First-principles data

α-cristobalite SiO2 (101) with silanol number αOH = 4.9 nm⁻² (single silanols), C atom (in C8H19HfN2O2; bonded to 3 H and N; one of 2 alike) of the adsorbed product of the step O-Hf(NEtMe)3* + AcOH → O-Hf(NEtMe)2(OAc)* + HNEtMe (earlier: Hf(NEtMe)4 binds at O-H and loses NEtMe as HNEtMe), coverage 0.61 per nm² by r2SCAN+rVV10 (remark: the product may have lower forms) -> min. C-H bond distance 1.09 Å, length of the longest carbon–hydrogen bond 1.10 Å, r(C-N) 1.45 Å, height above the topmost non-hydrogen atom of the adsorbate-free surface 2.8 Å